| formula | space group | system | method | result |
|---|---|---|---|---|
| ScVO2Br2 | Pmm2 | - | HSE06+D3(BJ) | theoretical band gap 2.50 eV |
| Li4BaP2 | R-3m | - | GW (G₀W₀@PBEsol) | theoretical band gap 1.41 eV |
| Ti6WMoC4 | R3m | - | SOGGA | density of states within about 0.4 eV of the Fermi level 0.749 states/eV per atom |
| Rb2CaCl2I2 | I4/mmm | (001) biaxial strain, ε = +1% | PET-MAD-S 1.6 (machine-learned potential) | volume 39.1 Å³ per atom |